Calculated properties

The reaction [C4H9S]* + Ru(tmm)(CO)3 → [C4H9S]Ru(tmm)(CO)2* + CO (Ru(tmm)(CO)3 = tricarbonyl(trimethylenemethane)ruthenium) at a full inhibitor layer of butanethiol (bound by BuSH → C4H9S* + H*; 5.1 per nm²), less one molecule per cell, on clean C54-TiSi2(001) (1.57 nm² cell, gas at 10 Pa) was studied in transition-state theory on optB88-vdW//r2SCAN+rVV10 (remark: not checked against measurements; a higher saddle may lie on the way; an unconfirmed saddle; the slab has a lower form; with estimated vibrations), where its Arrhenius activation energy referenced to the adsorbed state at 250 °C equals 1.73 eV, its common logarithm of the forward reaction rate coefficient (per second, from the adsorbed state) at 250 °C equals -5.2 and its log10 of the reactive sticking coefficient at 250 °C equals -17.0.